Calculated properties

YFeGe2 [R-3m], neutral Ge-on-Fe antisite, 32-atom cell by PBEsol+DMFT (remark: not the ground state) → largest long-lived d-shell local moment in the paramagnetic state 1.199 μ_B, max. d-shell μ_inst 2.022 μ_B